Computed values

With PBEsol, we obtain for Cu2SrSb2 (space group P4/nmm) (-1% biaxial strain parallel to (001)) a volume of 21.6 Å³ per atom.
Calculations on ordered Hf0.5Ti0.5O2 (space group P4/nbm) with PBEsol yield a volume of 10.2 Å³ per atom.
Calculations on Y3C2Br (space group P-3m1) (-1.5% biaxial strain parallel to (0001)) with LDA yield a volume of 18.1 Å³ per atom.
Calculations on Pb2SiN4 (space group Pm) with PET-OMAD-S (machine-learned potential) yield a volume of 14.4 Å³ per atom.